Calculated properties

ScAgSe2 in P-421m, neutral Sc vacancy, 32-atom cell; HSE; calculated largest gap near EF 1.474 eV; calculated gap between the highest occupied and lowest unoccupied levels 0.000 eV
TaNbN in No. 11; r²SCAN; lattice parameter a 4.849 angstrom; unit-cell edge length b 3.104 angstrom; c lattice constant 5.402 angstrom; ρ 11.76 g/cm3; average nearest-neighbor distance ⟨dNN⟩ 2.160 angstrom; interaxial angle β in the conventional cell 90.13 degrees
Rh₂NiAl₃ in No. 123, neutral vacant Ni site (Va_Ni), 24-atom cell, μi = μi(pure element); MS0 (remark: doubtful: it includes the strain energy of another functional's geometry); defect formation energy 1.33 eV
6H-BaRuO3 in P63/mmc, Fe substituting for Ru (site 2 of 2), 1 in 6; HSE; mean density of states in a window of roughly ±0.4 eV centred on EF 0.093 states/eV per atom; spin polarization ratio near the Fermi energy -75.58 %; net μ_spin per cell 8 Bohr magnetons; maximum atom-resolved spin moment 4.024 Bohr magnetons
LaPd4Sn6, (001) film, about 10 Å thick (on the ordered crystal's own axes), with In for the outermost Sn; r²SCAN; E_vac − EF 4.37 eV
CsRbLi₂Br₄ in No. 38, I-for-Br substitution (I_Br) (site 2 of 3), 1 out of 16; HSE; calculated largest gap near EF 5.323 eV; calculated gap between the highest occupied and lowest unoccupied levels 5.323 eV
IrPTe in No. 29, Se-for-P substitution (Se_P), 1 out of 8; GGA-PBEsol; energy of substitution 1.10 eV
LaPtAlSi2 in I4mm, (100) surface, 10.9 Å film; BEEF-vdW; mean density of states in a window of roughly ±0.2 eV centred on EF 0.395 states/eV per atom
CsScCdCl₆(11-20) slab in No. 149, 13.3 Å thick film; GGA-PBEsol; surface energy 0.17 J/m2
V₅Cr₄Zn(110) slab in No. 123, 8.2 Å thick film; GGA-PBEsol; surface energy 2.93 J/m2
ScZr₃In₃ in No. 176; HSE; calculated energy gap 0.00 eV
Ir7Ga in Fm-3m, neutral C interstitial, 32-atom cell; GGA-PBEsol; mean density of states in a window of roughly ±0.4 eV centred on EF 0.802 states/eV per atom
MnPd₂Ga(100) slab in No. 139, 7.9 Å thick film; vdW-DF2; magnetic moment per atom 1.06 μB per atom
scandium thiophosphate, Pb-for-Sc substitution (Pb_Sc) in a sheet, 1 out of 6; r²SCAN+rVV10; net μ_spin per cell 1 Bohr magnetons; maximum atom-resolved spin moment 0.133 Bohr magnetons
barium indium oxide in No. 15, Ge-for-In substitution (Ge_In), 1 out of 8; r²SCAN; energy of substitution 0.21 eV
KSmPdO₃ in No. 12; GGA-PBEsol; shortest nearest-neighbor distance 1.959 angstrom
Ba₈Zn₄N₄SbAs₂P in No. 8; HSE; mean P–neighbor distance (2 nearest neighbors) 2.389 angstrom; mean Sb–neighbor distance (2 nearest neighbors) 2.670 angstrom
Hf₂TiN₂(001) slab in No. 12, 5.6 Å thick film; HSE (remark: doubtful: it includes the strain energy of another functional's geometry); surface energy 2.49 J/m2
Nb2Ni2GeSi in Pmc21, (010) surface, 21.3 Å film; PET-OMat-S (machine-learned potential); surface energy 2.13 J/m2
sulphotsumoite (Bi₃Te₂S), Mg-for-Bi substitution (Mg_Bi) (next to 6 Te), 1 out of 18; r²SCAN (remark: doubtful: it includes the strain energy of another functional's geometry); energy of substitution -1.37 eV
Ru₄Ni₃, slab model of the (100) surface, film thickness ~8 Å, {221}-oriented with respect to the parent cubic axes, Rh in place of the outermost Ru; HISS; E_vac − EF 4.66 eV
YNi₄GaAl₂(11-20) slab in No. 166, 10.0 Å thick film; DFT-LDA; mean density of states in a window of roughly ±0.2 eV centred on EF 0.586 states/eV per atom
hafnium disilicide in No. 15, Ca-for-Hf substitution (Ca_Hf), 1 out of 10; HSE; energy of substitution 1.69 eV
BaIr₂Sn₂(100) slab in No. 139, 8.9 Å thick film; optB88-vdW; E_vac − EF 3.52 eV
Sc₈C₅ in No. 12, neutral vacant Sc site (Va_Sc) (site 3 of 3), 26-atom host supercell, Sc-rich regime; PET-OMat-S (machine-learned potential); defect formation energy 4.05 eV
Hf2Ge in I4/mcm, Pb substituting for Ge, 1 in 8; HSE; mean density of states in a window of roughly ±0.4 eV centred on EF 0.284 states/eV per atom
Sn2GeS2Se4 in P3m1; r²SCAN+D3(BJ); lattice parameter a 3.696 angstrom; c lattice constant 18.28 angstrom
ScTiCo₄Ga₆ in No. 38; GGA-PBEsol; GH 41.19 GPa; VRH-averaged elastic modulus E 112.2 GPa; maximum zone-centre vibrational frequency of the computational cell 334.3 cm-1; ΔE_mix vs. Cmcm ScCo₂Ga₃ and Cmcm TiCo₂Ga₃ 10.04 meV/atom; polycrystalline Poisson's ratio ν (Hill average) 0.362; longitudinal wave speed cL in a polycrystal 5.069 km s⁻¹
HfZr₃TiN₅ in No. 107, O-for-N substitution (O_N) (next to 1 Hf, 1 Ti and 4 Zr), 10% O-doped; r²SCAN; mean density of states in a window of roughly ±0.4 eV centred on EF 0.366 states/eV per atom
Ru2TaNbC3 in P-1; r²SCAN+SOC; mean density of states in a window of roughly ±0.4 eV centred on EF 0.377 states/eV per atom
Mg₂LaZn₃ in No. 191, Cd-for-Mg substitution (Cd_Mg), 1 out of 12; optB88-vdW (remark: doubtful: it includes the strain energy of another functional's geometry); energy of substitution -0.03 eV
A15 triniobium aluminide in No. 223, Cd-for-Al substitution (Cd_Al), 25% Cd-doped; PBEsol+DMFT; largest persistent d-electron local moment in the paramagnet 0.175 Bohr magnetons; largest instantaneous d-electron local moment 1.752 Bohr magnetons